DFT results

* near-interfacial O_i defect in the SiO₂-on-4H-SiC(11-20) structure, 1.4 Å into the 4H-SiC from interface 1, bonded to 2 Si at charge +2, bonded to 3 Si at charge -2: HSE06 (remark: one site in one model; the defect moves or rebonds away from this site) M_tot (spin) for charge state -2 0.00 Bohr magnetons, nearest-neighbor distance of the O atom, to Si, charge state -2 1.674 angstrom, partial charge of the oxygen atom from intrinsic atomic orbitals, charge state -2 -0.88 e